Q: What does harmonic transition-state theory on r²SCAN+rVV10//rev-vdW-DF2 give for AlH2(CH3)(a) → AlH(CH3)(a) + H(a) on the Al-terminated (100) face of NiAl (remark: the same calculation in rev-vdW-DF2 missed its lab check on barriers)?
A: The log10 of the forward rate coefficient in s⁻¹ at 200 °C is 8.6, the log10 of the forward rate coefficient in s⁻¹ at 300 °C is 9.4, the log10 of the forward rate coefficient in s⁻¹ at 400 °C is 10.0, the lg(k_rev/s⁻¹) at 300 °C, site-normalised, unit coverages is 8.1 and the common logarithm of the reaction probability per molecule striking the surface from the gas at 300 °C is 0.0.

Task: estimate the RPBE ΔSCF on r²SCAN+rVV10 geometries result for an O atom (bonded to H and C; donating an H bond to O) of intact adsorbed EtCOOH on Ir(111), with a quarter layer of O in fcc hollows (2×2) (coverage 0.98 per nm²) (remark: not checked against measurements; at best metastable, as a reacted form is lower).
Answer: core-level O 1s binding-energy shift (relative to O bonded to H and C in gaseous EtCOOH, after adding the adsorbate-free surface's work function) -1.29 eV

Task: estimate the rev-vdW-DF2 result for the band of the Mo-N stretch of N bonded to Mo and Si (mixed with the Si-N stretch of N bonded to Mo and Si; twist of NH2 bonded to two Si; one mode per cell) at the reacting site after the step N-MoF5* + NH3 → N-MoF4(NH2)* + HF (earlier: MoF6 binds at N-H and loses F as HF; one surface proton had also moved) on NH2/NH-terminated β-Si3N4(0001) (6.0 NH2 nm⁻², 6.0 NH nm⁻²) (1.5 nm² supercell) (remark: the product may have lower forms).
Answer: mean length of the bonds involved in the stretch 1.781 Å

Task: estimate the harmonic transition-state theory on RPBE//rev-vdW-DF2 result for the decomposition of surface-bound Zn(C2H5)2Br to surface-bound Zn(C2H5)2 and bromine adatom on W(110) (remark: only an estimate, as no saddle converged; a reactant or product has no intact minimum).
Answer: lg(k_rev/s⁻¹) at 300 °C, site-normalised, unit coverages -5.9

Q: What does G₀W₀@r²SCAN + r²SCAN relaxation energies give for interstitial Ni in zinc-blende ZnS (F-43m) (remark: a lower state may be missing; less sure for a partly filled d or f shell; the host's gap may be too narrow; not converged with the cell's size; not checked against measurements)?
A: The (+/0) level relative to the valence band maximum is 2.23 eV.

Q: What does G0W0@ωB97X-D3(BJ)//ωB97X-D3(BJ) give for gaseous Ta(SiH3)F4 (name: tetrafluoro(silyl)tantalum) (remark: not checked against measurements)?
A: The binding energy of occupied level 7, counted from the highest, with levels of like energy grouped is 16.0 eV, the binding energy of occupied level 8, counted from the highest, with levels of like energy grouped is 16.7 eV, the binding energy of occupied level 9, counted from the highest, with levels of like energy grouped is 17.3 eV, the binding energy of occupied level 10, counted from the highest, with levels of like energy grouped is 17.4 eV, the binding energy of occupied level 11, counted from the highest, with levels of like energy grouped is 17.8 eV and the binding energy of occupied level 12, counted from the highest, with levels of like energy grouped is 18.4 eV.

Q: What does harmonic transition-state theory on r²SCAN+rVV10//rev-vdW-DF2 give for the reaction Mo(CH2CHCH2)Cp(CO)2* → MoCp(CO)2* + CH2CHCH2* on Mo(110) precovered with 9.1 CO per nm² (1.75 nm² surface supercell) (remark: the same calculation in rev-vdW-DF2 missed its lab check on clean surfaces' barriers; the barrier may be far too high, as the path may not begin at the reactant's lowest pose; any barrier to entering the layer is left out; may be too fast, as any rise to the separated fragments isn't counted)?
A: The log10 γ (reaction probability per gas-phase collision with the surface, no blocking by the layer, 300 °C) is 0.0.

Q: What does LAK ΔSCF on r²SCAN geometries give for a Ga atom (with a share of the trapped electrons; neighbours O at 1.88, 2.00, 2.08 and 2.13 Å; nearest metal In at 2.86 Å; 1.88 Å from the defect) at an O vacancy holding one H (charge -1; as H on metal; the missing O was bonded to 2 In and 1 Ga; nearest metals In at 1.9 Å, Ga at 1.9 Å, In at 2.4 Å, Zn at 2.6 Å and Zn at 3.3 Å) in amorphous oxide with a metal composition of In:Ga:Zn = 2:1:3 (remark: not checked against measurements; a learned potential made the glass; it may ionize in a larger cell; metals trap two of the electrons, and in HSE06 such forms are almost never as stable as charge +1; without the cell's charged background, about 0.2 eV higher per unit of positive charge)?
A: The Ga 2p BE shift vs. mean Ga BE of the defect-free film is -0.62 eV.

Q: What does HSE06 give for a complex of a silver atom occupying a zinc lattice site and a magnesium atom occupying a zinc lattice site in wurtzite ZnO (+1 charge state, S = 1, near-C1 symmetry)?
A: The net spin magnetization summed over all Ag sites is 0.60 electrons, the net spin magnetization summed over all Mg sites is 0.00 electrons, the net spin magnetization summed over all O sites is 1.36 electrons and the net spin magnetization summed over all Zn sites is 0.04 electrons.

Q: What does LAK on r²SCAN geometries give for an O atom (bonded to 1 Ga and 2 Zn; to 1 Ga and 3 Zn without the defect; 2.49 Å from the defect) at an O vacancy (charge +2; the missing O was bonded to 1 Ga and 3 Zn; nearest metals Zn at 2.0 Å, Zn at 2.5 Å, Zn at 2.8 Å, Zn at 2.8 Å and Ga at 3.0 Å) in amorphous In-Ga-Zn oxide (In:Ga:Zn = 1:3:6) (remark: such values missed their lab check; a learned potential made the glass; includes a lasting rearrangement of the glass)?
A: The oxygen-17 quadrupolar coupling C_Q is 3.72 MHz.

Task: estimate the PBE0-D3(BJ)/SMD//B3LYP-D4 result for Ge–Si oxidation by H2O2(aq) in SiGe modeled as the Ge(SiH3)(OH)2-SiH3 cluster (extra explicit H2O: 6, etchant: 1 mol/L, reaction type: multistep oxidation) (remark: this method missed its lab check; the change with temperature is unreliable; ωB97M-V's barriers for Ge and SiGe are far above those from measured etch rates).
Answer: base-10 logarithm of the per-bond Eyring rate in s⁻¹ at 80 °C and an etchant concentration of 1 mol L⁻¹ 0.1

Task: estimate the r²SCAN + defect scattering theory result for a nitrogen interstitial in Al3Cu2 (P-3m1) (with one Cu atom displaced off-site) (remark: not checked against measurements; less reliable, as a host atom has left its site).
Answer: direction-averaged residual resistivity per atomic percent in the dilute limit 32.8 μΩ cm per at.%, dilute-limit defect resistivity per at.% for current along a 30.1 μΩ cm per at.% and dilute-limit defect resistivity per at.% for current along c 38.2 μΩ cm per at.%

Q: What does binary-encounter-Bethe (BEB) theory on G0W0 levels//ωB97X-D3(BJ) give for gaseous P(NMe2) (name: (dimethylamido)phosphorus) (remark: not checked against measurements)?
A: The total electron-impact ionization cross section at 50 eV is 12.3 Å², the total electron-impact ionization cross section at 70 eV is 12.6 Å², the total electron-impact ionization cross section at 100 eV is 12.0 Å², the total electron-impact ionization cross section at 200 eV is 9.20 Å², the total electron-impact ionization cross section at 500 eV is 5.26 Å² and the total electron-impact ionization cross section at 1000 eV is 3.16 Å².

Q: What does LAK on r²SCAN geometries give for an O atom (bonded to 3 In and 1 Ga at 1.94 to 2.36 Å) in amorphous In-Ga oxide (In:Ga = 2:1) (defect-free, quenched sample 4) (remark: such values missed their lab check; a learned potential made the glass)?
A: The oxygen-17 quadrupolar coupling C_Q is 3.23 MHz.

Task: estimate the HSE06 on r²SCAN geometries result for an O atom (bonded to 2 In, 1 Ga and 1 Zn; 2.73 Å from the defect) at interstitial H (charge -1; as H on metal; nearest metals Zn at 1.8 Å, In at 1.9 Å, Ga at 2.6 Å, Ga at 3.0 Å and In at 3.0 Å) in amorphous oxide with a metal composition of In:Ga:Zn = 3:2:1 (remark: such values missed their lab check; a learned potential made the glass; usually not the lowest form at this charge).
Answer: oxygen-17 quadrupolar coupling C_Q 2.88 MHz

Q: What does r²SCAN+rVV10 give for an antiparallel bilayer of boron phosphide sliding from Ab Ba to Ab Cb stacking (registry given bottom first, anions in caps) (remark: not checked against measurements)?
A: The interlayer binding energy (in Ab Cb stacking) is 17.13 meV/Å².